Simulation summary

With r2SCAN-D4//ωB97X-D3(BJ), we obtain for the gas-phase ion-pair process e⁻ + ZrCl(NH2) → ZrCl⁺ + NH2⁻ + e⁻ (remark: not checked against measurements; a ground state's spin is unsure) a 0 K thermochemical limit for the reaction of 10.40 eV. With ωB97M-V//ωB97X-D3(BJ), we obtain for the gas-phase dissociative electron attachment e⁻ + Ti(C5Me5)(OMe) → Ti(OMe)⁻ + C5Me5 (remark: not checked against measurements) a 0 K thermochemical limit for the reaction of 3.55 eV. Calculations on ion-pair dissociation of gaseous Cu(CO) into Cu⁻ and CO⁺ by electron impact with PBE0-D3(BJ)//ωB97X-D3(BJ) (remark: not checked against measurements) yield a 0 K thermochemical limit for the reaction of 13.43 eV. With r2SCAN-D4//ωB97X-D3(BJ), we obtain for the gas-phase dissociative electron attachment e⁻ + GaMe(hfac) → Ga(hfac) + CH3⁻ (hfac: hexafluoroacetylacetonato) (remark: not checked against measurements) a 0 K thermochemical limit for the reaction of 1.52 eV. With ωB97M-V//ωB97X-D3(BJ), we obtain for Fe(NO)2⁻ formation through loss of neutral CO in DEA to gaseous Fe(CO)(NO)2 (remark: not checked against measurements; spin-contaminated) a 0 K thermochemical limit for the reaction of -0.15 eV. Calculations on the gas-phase dissociative electron attachment e⁻ + ZrCpH2 → ZrH2⁻ + Cp with r2SCAN-D4//ωB97X-D3(BJ) (remark: not checked against measurements) yield a 0 K thermochemical limit for the reaction of 3.82 eV. With B2GP-PLYP-D3(BJ)//ωB97X-D3(BJ), we obtain for the gas-phase ion-pair formation e⁻ + SiPhF2 → SiPhF⁺ + F⁻ + e⁻ (remark: not checked against measurements) a 0 K thermochemical limit for the reaction of 9.96 eV. Calculations on dissociative electron ionisation of an isolated SnO(OH) molecule giving neutral Sn(OH), O⁺ and 2 outgoing electrons with r2SCAN-D4//ωB97X-D3(BJ) (remark: not checked against measurements) yield a 0 K thermochemical limit for the reaction of 17.41 eV.